{"compound": "wurtzite aluminum nitride", "system": "-2.25% biaxial strain parallel to (11-20), zero out-of-plane strain", "method": "r2SCAN", "computed lowest direct bandgap [eV]": 5.223, "lab value": "unstrained AlN (hexagonal, P63mc): band gap = 6.0 eV"}